In-Ga-O in the amorphous phase (In:Ga at. ratio 2:1), In atom (bonded to 6 O; 2.86 Å from the defect) at interstitial H (charge -1; as a hydroxyl; nearest metals Ga at 2.4 Å, In at 2.5 Å, In at 2.6 Å, In at 2.6 Å and In at 2.9 Å) | DFT-r2SCAN (remark: such values missed their lab check, which had only other elements; a learned potential made the glass; it may ionize in a larger cell; metals trap two of the electrons, and in HSE06 such forms are almost never as stable as charge +1) | nuclear quadrupole interaction constant C_Q(¹¹⁵In): 197 MHz | η (EFG): 0.35
reaction ZrCpCl3* + Si* → ZrCpCl2* + SiCl* on Si-terminated ZrSi2(021) (axes c < a < b) | harmonic transition-state theory on optB88-vdW//rev-vdW-DF2 (remark: the same calculation in rev-vdW-DF2 missed its lab check on barriers) | common logarithm of the rate constant of the forward reaction in s⁻¹ per site, at 200 °C and unit coverages: 5.4 | common logarithm of the rate constant of the forward reaction in s⁻¹ per site, at 300 °C and unit coverages: 6.6 | common logarithm of the rate constant of the forward reaction in s⁻¹ per site, at 400 °C and unit coverages: 7.5 | log10 of the reverse rate coefficient in s⁻¹ per surface site at 300 °C, for unit coverages of the reacting species: 2.5
amorphous In-Ga-Zn oxide (In:Ga:Zn = 2:3:1), O atom (bonded to 2 In, 1 Ga and 1 Zn; to 2 In and 1 Ga without the defect; 3.91 Å from the defect) at interstitial H (charge -1; as a hydroxyl; nearest metals Zn at 2.4 Å, Ga at 2.6 Å, In at 2.7 Å, In at 2.8 Å and Ga at 3.0 Å) | DFT-r2SCAN (remark: such values missed their lab check; a learned potential made the glass; it may ionize in a larger cell; metals trap two of the electrons, and in HSE06 such forms are almost never as stable as charge +1) | NQCC C_Q for ¹⁷O: -3.22 MHz | η (EFG): 0.24
silicon-rich amorphous SiN:H containing 13 at.% hydrogen (modeled as Si52N56H16), one Ar atom | transition-state theory on r2SCAN+rVV10 (remark: not checked against measurements; the glass is a bond-switching model; uncertain by an order of magnitude or more; a real film may be far more permeable) | decadic logarithm of the gas permeability coefficient in mol/(m s Pa), low-concentration limit, 25 °C, median of 5 model cells: -106.1 | decadic logarithm of the gas permeability coefficient in mol/(m s Pa), low-concentration limit, 200 °C, median of 5 model cells: -72.2 | decadic logarithm of the gas permeability coefficient in mol/(m s Pa), low-concentration limit, 400 °C, median of 5 model cells: -55.0